Simulation summary

## amorphous InGaZnO_x (In/Ga/Zn molar ratio 4/2/3), H atom (neighbours In at 1.80 Å (which has 4 O), Zn at 1.85 Å (3 O); nearest O at 2.80 and 2.81 Å) at an O vacancy holding one H (charge 0; as H on metal; the missing O was bonded to 2 In and 1 Zn; nearest metals Zn at 1.8 Å, In at 1.8 Å, In at 3.3 Å, Ga at 3.5 Å and In at 3.5 Å)
r2SCAN results
remark: a learned potential made the glass; it may ionize in a larger cell; this form is never the stable one in HSE06
s-channel spin population in the atom's projector augmented-wave sphere: 0.006 electrons

## amorphous InGaZnO_x (In/Ga/Zn molar ratio 2/1/1), In atom (neighbours O at 2.11, 2.17, 2.17, 2.18 and 2.21 Å; nearest metal Ga at 3.11 Å; 2.64 Å from the defect) at an O vacancy with one H 3.4 Å away (charge 0; as H on metal; the missing O was bonded to 3 In and 1 Zn; the metals nearest to the vacant site are Ga at 1.7 Å, In at 1.8 Å, In at 2.3 Å, Zn at 2.9 Å and In at 3.6 Å)
HSE06 on r²SCAN geometries results
remark: a learned potential made the glass; this form is never the stable one in HSE06
s-channel spin population in the atom's projector augmented-wave sphere: 0.005 electrons
p-electron spin moment of the atom within its PAW sphere: 0.003 electrons
d-orbital spin population in the atom's PAW sphere: 0.001 electrons

## amorphous In-Ga-Zn oxide (In:Ga:Zn = 1:1:2), O atom (neighbours Ga at 1.86 Å (which has 4 O), Ga at 1.89 Å (3 O), Zn at 1.91 Å (4 O); 3.02 Å from the defect) at an O vacancy holding one H (charge 0; as H on metal; the missing O was bonded to 1 In, 1 Ga and 1 Zn; nearest metals In at 2.0 Å, Zn at 2.2 Å, Ga at 2.4 Å, Zn at 3.1 Å and Zn at 3.2 Å)
LAK on r²SCAN geometries results
remark: a learned potential made the glass; it may ionize in a larger cell; this form is never the stable one in HSE06
s-channel spin population in the atom's projector augmented-wave sphere: 0.006 electrons
p-electron spin moment of the atom within its PAW sphere: 0.034 electrons

## amorphous InGaZnO_x (In/Ga/Zn molar ratio 4/1/1), In atom (neighbours O at 2.12, 2.13, 2.14, 2.14 and 2.15 Å; H at 2.07 Å; nearest metal Zn at 2.92 Å; 2.07 Å from the defect) at an O vacancy holding one H (charge 0; as H on metal; the missing O was bonded to 3 In; nearest metals Ga at 2.0 Å, In at 2.3 Å, In at 2.3 Å, In at 2.6 Å and In at 3.7 Å)
r2SCAN results
remark: a learned potential made the glass; the structure isn't a minimum in HSE06; it may ionize in a larger cell; this form is never the stable one in HSE06
s-channel spin population in the atom's projector augmented-wave sphere: 0.004 electrons
p-electron spin moment of the atom within its PAW sphere: 0.010 electrons
d-orbital spin population in the atom's PAW sphere: 0.007 electrons

## amorphous Ga₂O₃, Ga atom (neighbours O at 1.86, 1.86, 1.97 and 2.01 Å; nearest metal Ga at 2.66 Å; 1.8 Å from the defect) at an O vacancy with one H 3.0 Å away (charge 0; as H on metal; the missing O was bonded to 3 Ga; the metals nearest to the vacant site are Ga at 1.2 Å, Ga at 1.8 Å, Ga at 2.5 Å, Ga at 3.1 Å and Ga at 3.2 Å)
r2SCAN results
remark: a learned potential made the glass; this form is never the stable one in HSE06
s-channel spin population in the atom's projector augmented-wave sphere: 0.021 electrons
p-electron spin moment of the atom within its PAW sphere: 0.030 electrons
d-orbital spin population in the atom's PAW sphere: 0.020 electrons

## amorphous InGaZnO_x (In/Ga/Zn molar ratio 10/1/1), In atom (neighbours O at 2.11, 2.12, 2.13, 2.21 and 2.21 Å; nearest metal In at 3.21 Å; 4.72 Å from the defect) at an O vacancy holding one H (charge 0; as H on metal; the missing O was bonded to 4 In; nearest metals In at 1.9 Å, In at 2.0 Å, In at 2.5 Å, In at 2.9 Å and In at 4.1 Å)
LAK on r²SCAN geometries results
remark: a learned potential made the glass; it may ionize in a larger cell; this form is never the stable one in HSE06
s-channel spin population in the atom's projector augmented-wave sphere: 0.002 electrons
p-electron spin moment of the atom within its PAW sphere: 0.001 electrons
d-orbital spin population in the atom's PAW sphere: 0.001 electrons

## amorphous InGaZnO_x (In/Ga/Zn molar ratio 3/2/1), Ga atom (neighbours O at 1.85, 1.85 and 1.90 Å; nearest metal Ga at 3.03 Å; 2.02 Å from the defect) with the most spin in its sphere at an O vacancy holding one H (charge 0; as H on metal; the missing O was bonded to 2 In, 1 Ga and 1 Zn; nearest metals Zn at 1.9 Å, Ga at 2.0 Å, In at 2.5 Å, In at 3.0 Å and In at 3.6 Å)
r2SCAN results
remark: a learned potential made the glass; it may ionize in a larger cell; this form is never the stable one in HSE06
s-channel spin population in the atom's projector augmented-wave sphere: 0.129 electrons
p-electron spin moment of the atom within its PAW sphere: 0.103 electrons
d-orbital spin population in the atom's PAW sphere: 0.005 electrons

## non-crystalline Ga-Zn oxide of metal composition Ga:Zn = 5:1, Ga atom (neighbours O at 1.81, 1.82 and 1.87 Å; nearest metal Ga at 2.80 Å; 1.83 Å from the defect) with the most spin in its sphere at an O vacancy with one H 2.5 Å away (charge 0; as H on metal; the missing O was bonded to 2 Ga and 1 Zn; the metals nearest to the vacant site are Ga at 1.7 Å, Ga at 1.8 Å, Zn at 2.4 Å, Ga at 2.9 Å and Ga at 3.1 Å)
r2SCAN results
remark: a learned potential made the glass; this form is never the stable one in HSE06
s-channel spin population in the atom's projector augmented-wave sphere: 0.060 electrons
p-electron spin moment of the atom within its PAW sphere: 0.103 electrons
d-orbital spin population in the atom's PAW sphere: 0.014 electrons

## amorphous In-Ga-Zn oxide (In:Ga:Zn = 5:1:6), In atom (neighbours O at 2.04, 2.08, 2.14, 2.20 and 2.27 Å; nearest metal Zn at 3.19 Å; 5.29 Å from the defect) at an O vacancy (charge +1; the missing O was bonded to 2 In and 2 Zn; nearest metals Zn at 2.1 Å, In at 2.1 Å, Zn at 2.2 Å, In at 2.3 Å and Ga at 3.7 Å)
LAK on r²SCAN geometries results
remark: a learned potential made the glass; the structure isn't a minimum in HSE06; it may ionize in a larger cell; this form is never the stable one in HSE06
s-channel spin population in the atom's projector augmented-wave sphere: 0.003 electrons
p-electron spin moment of the atom within its PAW sphere: 0.001 electrons
d-orbital spin population in the atom's PAW sphere: 0.000 electrons

## InGaZnO₄ (amorphous, quench rate = 270 K/ps), In atom (neighbours O at 2.05, 2.10, 2.21, 2.25 and 2.26 Å; nearest metal Ga at 3.01 Å; 4.67 Å from the defect) at an O vacancy holding one H (charge 0; as H on metal; the missing O was bonded to 1 In and 3 Zn; nearest metals Zn at 1.9 Å, Zn at 2.1 Å, Zn at 2.3 Å, In at 2.5 Å and Ga at 3.7 Å)
LAK on r²SCAN geometries results
remark: a learned potential made the glass; the structure isn't a minimum in HSE06; this form is never the stable one in HSE06
s-channel spin population in the atom's projector augmented-wave sphere: 0.006 electrons
p-electron spin moment of the atom within its PAW sphere: 0.005 electrons
d-orbital spin population in the atom's PAW sphere: 0.004 electrons

## amorphous InGaZnO_x (In/Ga/Zn molar ratio 2/1/3), H atom (neighbours Ga at 1.55 Å (which has 3 O), Zn at 1.98 Å (4 O); nearest O at 2.41 and 2.62 Å) at an O vacancy with one H 2.1 Å away (charge 0; as H on metal; the missing O was bonded to 2 In, 1 Ga and 1 Zn; the metals nearest to the vacant site are In at 1.7 Å, In at 1.8 Å, Ga at 2.5 Å, Zn at 2.6 Å and Zn at 3.2 Å)
r2SCAN results
remark: a learned potential made the glass; this form is never the stable one in HSE06
s-channel spin population in the atom's projector augmented-wave sphere: 0.009 electrons